First-principles data

We ran HSE06 hybrid DFT on a TiPt4(001) slab [Imma] (14.0 Å film) (remark: doubtful: it includes the strain energy of another functional's geometry) and found that its surface energy is 1.90 J/m2.